First-principles data

formula, case, method, remark, ¹⁷O quadrupolar coupling constant C_Q [MHz]
amorphous indium-zinc oxide (1:5 In:Zn), "O atom (bonded to 2 In and 2 Zn; 3.49 Å from the defect) at an O vacancy (charge +2; the missing O was bonded to 4 Zn; nearest metals Zn at 1.7 Å, Zn at 2.1 Å, Zn at 2.9 Å, Zn at 2.9 Å and Zn at 3.0 Å)", LAK on r²SCAN geometries, such values missed their lab check; a learned potential made the glass, 1.94